[SiO2(C6H5O)(OH)]2- in aqueous media, tetrahedral, singlet, ligand bound by 1 phenolic O; ligand, in any protonation state: phenolate by B3LYP-D4/C-PCM with 12 explicit outer waters => mean bond length from Si to the ligand's phenolic O 1.696 Å, average Si–O(oxo) bond length 1.601 angstrom, mean Si–OH bond distance 1.674 angstrom, number of solute–H···OH₂ hydrogen bonds to the outer waters 1, hydrogen-bond number N_HB (donor: outer waters, acceptor: solute) 7